Computed values

Calculations on the GaN/a-In0.6Ga0.4O1.5 interface with r2SCAN with hybrid band edges (remark: a learned potential made the glass; this method failed a lab check: barrier for electrons) yield a conduction band discontinuity (barrier for electrons) of -1.143 eV.

With r2SCAN with HSE06 band edges, we obtain for a Sc3Si5/H-terminated diamond(111) Schottky junction (remark: this method failed its lab check) an n-type barrier height of 4.78 eV and a p-type barrier height of 0.51 eV.

With r2SCAN with hybrid band edges, we obtain for the GaN/a-Zr0.9Ti0.1O1.22N0.52 interface (remark: a learned potential made the glass; this method failed a lab check: barrier for electrons) a conduction band discontinuity (barrier for electrons) of 0.568 eV.

Calculations on the YPd3(100) (Pm-3m)/CaHI(001) (P4/nmm) interface with r2SCAN+rVV10 with HSE06 band edges (remark: this method failed a lab check: a barrier's change between two metals on one substrate) yield an n-type barrier height of 1.25 eV and a p-type barrier height of 2.66 eV.

Calculations on the NbGa3(101) (I4/mmm)/AgCoO2(0001) (P6_3/mmc) interface with r2SCAN+rVV10 with HSE06 band edges (remark: this method failed a lab check: a barrier's change between two metals on one substrate) yield an n-type barrier height of 1.07 eV and a p-type barrier height of 1.72 eV.

With r2SCAN+rVV10 with HSE06 band edges, we obtain for the TiSi2(021) (Cmcm)/GeSe(100) (Pnma) interface (remark: this method failed a lab check: a barrier's change between two metals on one substrate) an n-type barrier height of 0.74 eV and a p-type barrier height of 0.59 eV.

Calculations on the TiRu(100) (Pm-3m)/HfO2(100) (Pca2_1) interface with r2SCAN+rVV10 with HSE06 band edges (remark: this method failed a lab check: a barrier's change between two metals on one substrate) yield an n-type barrier height of 1.64 eV and a p-type barrier height of 4.40 eV.

With r2SCAN+rVV10 with HSE06 band edges, we obtain for the Zr(0001)–NaCl(001) interface an n-type barrier height of 1.75 eV.

Calculations on a TiSi2/diamond(111) Schottky junction with r2SCAN with HSE06 band edges (remark: this method failed its lab check) yield an n-type barrier height of 3.89 eV and a p-type barrier height of 1.40 eV.

Calculations on a TaN/CdS(10-10) Schottky junction with r2SCAN with HSE06 band edges (remark: this method failed a lab check: a barrier's change between two contacts on one III–V crystal; this method failed a lab check: a barrier's change between two nitrides or other such compounds on Si or Ge) yield an n-type barrier height of 0.20 eV and a p-type barrier height of 1.97 eV.

With r2SCAN with HSE06 band edges, we obtain for a Mo2N/InAlP2(110) Schottky junction (remark: this method failed its lab check) an n-type barrier height of 1.01 eV and a p-type barrier height of 1.23 eV.

Calculations on Sc(0001) on MgAl2O4(001) (spinel structure) with r2SCAN+rVV10 with HSE06 band edges yield an n-type barrier height of 2.12 eV.

With r2SCAN+rVV10 with HSE06 band edges, we obtain for the YGa2(11-20) (P6/mmm)/V2MoO8(010) (Cmm2) interface (remark: this method failed a lab check: a barrier's change between two metals on one substrate) an n-type barrier height of -0.02 eV and a p-type barrier height of 1.97 eV.

Calculations on the VB2(10-12) (P6/mmm)/Hf2N2S(0001) (P-3m1) interface with r2SCAN+rVV10 with HSE06 band edges (remark: this method failed a lab check: a barrier's change between two metals on one substrate) yield an n-type barrier height of 0.43 eV and a p-type barrier height of 1.32 eV.

With r2SCAN with hybrid band edges, we obtain for the GaN/a-Ho0.7Ta0.3O1.8 interface (remark: a learned potential made the glass; this method failed a lab check: barrier for electrons; 4f levels left out) a conduction band discontinuity (barrier for electrons) of 1.797 eV.

Calculations on the NiGe(101) contact on Ge(111) with HSE06 (remark: an idealized interface; the same calculation in r2SCAN failed its lab check) yield an electron barrier height of 0.46 eV and a Schottky barrier height to p-type material, φBp of 0.29 eV.